DFT (r2SCAN) gives Sr3WO6 in R-3, #148 a crystallographic density D_x of 5.64 g/cc, a formation energy with respect to competing phases of 22 meV atom⁻¹ and an atomisation energy per atom of 6.00 eV atom⁻¹. DFT (r2SCAN) predicts that KSrBi2 in P4/mmm, #123 has a shear modulus of 8 GPa and an E of 22 GPa.